Simulation summary

Crystal	Space group	System	lab value	Theory	Remark	Result
Pt3SrSi2	P6_3/mmc	-	-	PBEsol	-	N(E) within ~0.4 eV of EF 0.378 states/eV per atom
W2VSi6	C222	-	-	PBEsol	-	calculated band gap Eg 0.0 eV
stannite SnCoCu2S4	-	Mn-on-Cu substitution (Mn_Cu), 1/8 substitution	-	r2SCAN	-	ΔE_sub -0.5 eV
GeSeTe	C2/m	-	-	LDA	-	N(E) within ~0.2 eV of EF 0.459 states/eV per atom
CuFe3Sc2	P6_3/mmc	-	-	r2SCAN	-	lattice parameter a 4.956 angstrom; c-axis length 8.320 angstrom; calculated density 6.024 g cm⁻³; mean distance to the closest neighbouring atom 2.608 angstrom; minimum nearest-neighbour distance 2.429 angstrom
In2GaAl4P7	Imm2	neutral Ga-on-P antisite (next to 4 Al), 28-atom cell	-	HSE06	doubtful: the moment doesn't fit the electron count, so bands are partly filled on this k-mesh	calculated width of the largest electronic gap close to EF 0.585 eV; calculated HOMO-LUMO gap 0.000 eV; net spin magnetic moment per cell 1.5 μ_B; largest atomic spin magnetic moment 0.273 μ_B
Sn2Cd2P3Sb	C2	-	-	r2SCAN	-	lattice parameter a 13.31 angstrom; unit cell dimension b 6.065 angstrom; c-axis length 6.126 angstrom
LuFrS2(11-20) surface	R-3m	t_film = 6.0 Å	-	sX-LDA	-	calculated minimum direct energy gap 2.081 eV
UBa2Na2O2S4	P-1	Cl-on-O substitution (Cl_O), 1/6 substitution	-	HSE06	-	calculated HOMO-LUMO gap 2.530 eV; net spin magnetic moment per cell 1 μ_B; largest atomic spin magnetic moment 1.165 μ_B
Fe10PtMn	P1	-	-	PBEsol	doubtful	magnetic moment 0.0 Bohr magnetons per atom
perovskite TiGdO3(100) surface	-	t_film = 5.6 Å	-	r2SCAN	doubtful: it includes the strain energy of another functional's geometry	E_surf 1.3 J/m^2
BiZnAg	C2/m	Cu-on-Zn substitution (Cu_Zn), 1/8 substitution	-	HSE06	-	N(E) within ~0.4 eV of EF 0.209 states/eV per atom
ZnGaInO4	R3m	Cd-on-In substitution (Cd_In), 1/4 substitution	-	SevenNet-l3i5 (machine-learned potential)	-	ΔE_sub 2.4 eV
InCuTe2	I-42d	Zr-on-In substitution (Zr_In), 1/10 substitution	-	r2SCAN	-	net spin magnetic moment per cell 1 μ_B; largest atomic spin magnetic moment 0.597 μ_B
Pd5Rh(101) surface	P4/mmm	t_film = 8.0 Å	-	PBEsol	-	N(E) within ~0.2 eV of EF 2.184 states/eV per atom
Ag5Pt7	C2/m	neutral Pt vacancy (V_Pt) (next to 6 Ag and 6 Pt), 36-atom simulation cell, Ag-rich chemical potentials	-	PET-MAD-S 1.6 (machine-learned potential)	-	ΔEf 1.6 eV
Na2SO3	P-3	neutral Na vacancy (V_Na) (site 1 of 3), 36-atom supercell, elemental reference states	-	PBEsol	-	ΔEf 3.5 eV
K3NbSe2Te2	Fmm2	neutral Nb vacancy, 32-atom cell	-	HSE06	-	calculated width of the largest electronic gap close to EF 0.943 eV; calculated HOMO-LUMO gap 0.943 eV; net spin magnetic moment per cell 1 μ_B; largest atomic spin magnetic moment 0.246 μ_B
CoRuMnV(110) surface	F-43m	t_film = 6.2 Å	-	PET-OMat-S (machine-learned potential)	-	E_surf 2.2 J/m^2
Sn3PtRu2Mg3	P-62m	-	-	PBEsol	-	elastic stiffness c44 45.93 GPa; Poisson's ratio (Voigt–Reuss–Hill average) 0.308; polycrystalline longitudinal sound velocity 4.639 km/s; aggregate shear-wave velocity VS 2.445 km/s; Debye temperature derived from elastic moduli 313.6 K
PdCu4	C2/m	(010) surface, 7.3 Å film	-	LDA	-	N(E) within ~0.2 eV of EF 0.331 states/eV per atom
In3Cu2Y3	P-62m	-	-	HSE03	-	N(E) within ~0.2 eV of EF 0.511 states/eV per atom
ThCaBr6	Pmma	-	-	HSEsol+SOC	-	calculated band gap Eg 3.1 eV
Sc5S7	C2/m	Se-on-S substitution (Se_S) (site 4 of 4), 1/21 substitution	-	r2SCAN	-	N(E) within ~0.4 eV of EF 0.244 states/eV per atom
HgGeSb2	I-42d	B-on-Ge substitution (B_Ge), with 25% boron	-	PBEsol	-	N(E) within ~0.4 eV of EF 0.311 states/eV per atom
Ti2Zr2CN3(11-20) surface	R3m	t_film = 6.3 Å	-	WC	-	work function 2.9 eV
Al4TaTi	Cmcm	neutral N interstitial (N_i), 36-atom supercell	-	r2SCAN+SOC	-	N(E) within ~0.4 eV of EF 0.425 states/eV per atom
Sc2S3	Fddd	Nb substituting for Sc (site 1 of 2), 1 in 16	undoped Sc2S3 (Fddd): band gap = 2.8 eV	HSE06	-	calculated width of the largest electronic gap close to EF 0.798 eV; calculated HOMO-LUMO gap 0.728 eV; net spin magnetic moment per cell 2 μ_B; largest atomic spin magnetic moment 1.198 μ_B
Ti2WTa3C6	P-1	neutral Ta vacancy (V_Ta) (site 2 of 2), 24-atom supercell, elemental reference states	-	PBEsol	-	ΔEf 4.9 eV
full-Heusler Co2FeGe	-	-	-	rMS-RPBEl	-	largest atomic spin magnetic moment 3.046 μ_B
Sr2Pd	I4/mmm	Au substituting for Pd, 1 in 9	-	r2SCAN	-	ΔE_sub -0.4 eV
Ti3Ir2NiInAl2	Amm2	neutral Al vacancy, 27-atom cell, from the pure elements	-	r2SCAN+rVV10	-	ΔEf 3.3 eV